DFT results

3C-carborundum in F-43m, #216, Br(C) defect, charge +3 by DFT-HSE06 (remark: from a small supercell, whose images affect the defect strongly) -> on-site force constant of Br (in any direction) 15.2 eV/Å²
CH3C(a) → CH2C(a) + H(a) on the Si-terminated (110) face of Mo5Si3 by rev-vdW-DF2 (remark: not checked against measurements) -> reaction energy (each species adsorbed separately) 0.05 eV